DFT results

Q: What does a learned potential, on a structure that the potential relaxed and DFT didn't give for Ta4Ni3B4 (space group P-6m2)?
A: The MLIP-relaxed volume (no DFT relaxation) is 11.25 A^3/atom, the ΔEf with both energy and relaxation from an ML potential instead of DFT is -0.469 eV/atom and the energy relative to competing phases from a machine-learning potential, on a geometry optimized with the potential but not with DFT is 202 meV atom⁻¹.